Calculations on the (101) face of cerium gallium chloride Ce₃Ga₄Cl [No. 140] (top layer a half-occupied layer of Cl, then Ga) with DFT (r2SCAN) yield a site-projected magnetic moment of the outermost Ce atoms of 1.17 μ_B.